DFT results

Calculations on the aqueous reaction Si(OH)₃-NHSiF₃ + HF₂⁻ (Si–N scission, SiN_x cluster model) (microsolvated by 3 extra waters, 1 mol/L etchant, associative route) with PBE0-D3(BJ)/SMD//B3LYP-D4 (remark: this method missed its lab check; the change with temperature is unreliable; a lower path may exist; ωB97M-V's Si-N barriers are far below those from measured etch rates) yield a log10 k (Eyring, per bond, k in s⁻¹, 80 °C, 1 M etchant) of 0.2.

With rev-vdW-DF2, we obtain for CH₃CHCH₂(ads) → CH₂CHCH₂(ads) + H(ads) on Rh(111) at a CH₃C precoverage of 4.0 nm⁻² (slab cell with a surface area of 1.01 nm²) a d_TS(C-H), breaking bond of 1.34 Å, an imaginary frequency of the transition state (magnitude, rigid slab) of 477 cm^-1, a q_ads(TS), net Bader charge of -0.09 e and a zero-point energy contribution to the forward activation barrier of -0.15 eV.

With r²SCAN+rVV10, we obtain for the reaction NH3(g) → NH2* + H* (dissociative adsorption) at two neighbouring top atoms (bare Si and bare Si) on 4H-SiC(0001) with H on all other sites (in-plane supercell area 0.98 nm²) (remark: this method missed its lab check on barriers; a spin crossing wasn't calculated; its electronic state is in doubt) a relative energy of the transition state (zero = separated reactants) of -1.68 eV.

Calculations on an In atom (neighbours O at 2.12, 2.13, 2.16, 2.18 and 2.23 Å; nearest metal Zn at 2.90 Å; 4.95 Å from the defect) at an O vacancy (charge +1; the missing O was bonded to 1 In, 1 Ga and 1 Zn; nearest metals Ga at 1.9 Å, In at 2.1 Å, Zn at 2.2 Å, Ga at 3.6 Å and Ga at 3.7 Å) in amorphous InGaZnO4 (cooled at 3 K/ps) with DFT-r2SCAN (remark: not checked against measurements; a learned potential made the glass; this method's Ga and In couplings were 30 to 70% too small in two measured radicals; the isotropic part lacks core polarization; this form is never the stable one in HSE06) yield an a_iso(¹¹⁵In) of 122 MHz, a ¹¹⁵In hyperfine coupling tensor principal component (smallest in magnitude) of 119 MHz, a middle eigenvalue of the In-115 hyperfine matrix (ordered by magnitude) of 120 MHz and an A_max(¹¹⁵In) (hyperfine principal value of largest magnitude) of 127 MHz.

Calculations on an O atom (neighbours Ga at 1.87 Å (which has 3 O), Zn at 2.01 Å (4 O), In at 2.22 Å (5 O), Ga at 2.23 Å (5 O); 2.87 Å from the defect) at an O vacancy (charge +1; the missing O was bonded to 2 Ga and 1 Zn; nearest metals Ga at 1.7 Å, Zn at 2.0 Å, Ga at 2.3 Å, Zn at 3.0 Å and In at 3.1 Å) in amorphous In-Ga-Zn-O (In:Ga:Zn = 2:1:2) with HSE06 on r²SCAN geometries (remark: a learned potential made the glass; it may ionize in a larger cell; this form is never the stable one in HSE06) yield a site-projected s spin magnetisation (PAW sphere) of 0.009 electrons and an atomic p spin population (PAW sphere) of 0.043 electrons.

With RPBE on rescaled r²SCAN geometries, we obtain for a suspended 1.5 nm diameter [100]-oriented nanowire of NiSi (space group No. 62) (76 atoms per unit cell, composition Ni₃₈Si₃₈) (remark: this method missed its lab check on elements' work functions) a WF of 4.57 eV.

With scalar-relativistic CCSD(T), we obtain for the Na + Cr system (two neutral atoms in free space) (lowest potential curve found, separated-atom asymptote set to zero) (remark: not checked against measurements; less sure, as one determinant describes the pair poorly) an interaction potential at an internuclear distance of 2 Å of 0.677 eV, an interaction potential at an internuclear distance of 2.2 Å of -0.097 eV, an interaction potential at an internuclear distance of 2.4 Å of -0.518 eV and an interaction potential at an internuclear distance of 2.6 Å of -0.721 eV.

With RPBE//r²SCAN+rVV10, we obtain for the reaction 2 N (adatoms) → N2(g) (desorption of a group V dimer) at two adatoms in neighbouring hollows (bare N and bare N) on clean GaN(0001) with N adatoms, strained by +3.0% in its plane (not counting the cost of moving one adatom there from the 2×2 pattern, 1.11 nm² cell) (remark: not checked against measurements; a spin crossing wasn't calculated; the surface rearranged as it relaxed) an activation barrier of 2.43 eV.